Calculated properties

CoFe₂Ni [No. 99] | PET-OMat-S (machine-learned potential) | energy of formation: 0.02 eV per atom
TiHf₂NbO₈ [No. 3] | MACE-MPA-0 (machine-learned potential) | volume: 13.5 Å³ per atom
TaNbO₅ [No. 6], uniaxially strained by +2% along [001], zero transverse strain | DFT-PBE | hole mass (harmonic mean over directions): 1.996 m_e
Pb3Si3N8 [R-3m] | DFT-PBE | energy of formation: 0.44 eV per atom
TiTa₂NbO₈ [No. 47] | DFT-PBE | density of states within about 0.4 eV of the Fermi level: 0.484 states/eV per atom | spin polarisation near the Fermi level: 18.38 % | largest spin moment on one atom: 0.406 μB
TiSiO₄ [No. 65], biaxial ε_∥ = +0.5%, (010) plane | rigid-ion Morse (force field) | energy relative to the unstrained cell: 0.945 meV/atom | mean in-plane stress, positive in tension: 3.203 GPa
TaNbP₂ [No. 187], under 16 GPa pressure | PBE+rVV10L | calculated band gap: 0.00 eV
Nb2PbS [Imm2] | PW91 | density of states within about 0.2 eV of the Fermi level: 0.723 states/eV per atom | mean Fermi velocity: 2.706 10⁵ m/s
Fe4WTeO12 [Cmmm] | DFT-PBEsol | volume: 9.6 Å³ per atom
beta-Si3N4 [P63/m], +1% uniaxial strain along [0001] | DFT-PBE | energy relative to the unstrained cell: 1.528 meV/atom | uniaxial stress, positive in tension: 4.728 GPa
InGaO₃ [No. 161], biaxial ε_∥ = -3%, (0001) plane | DFT-PBEsol | static permittivity: 13.2
PdNi₂ [No. 139] | DFT-PBE | density of states within about 0.2 eV of the Fermi level: 1.550 states/eV per atom | mean Fermi velocity: 2.691 10⁵ m/s | spin polarisation near the Fermi level: -76.57 % | largest spin moment on one atom: 0.758 μB